Calculated properties

Task: estimate the WC result for Ag3 Ba1 Lu2 (No. 123).
Answer: density of electronic states g(E) within roughly 0.2 eV on either side of the Fermi level 0.627 states/eV per atom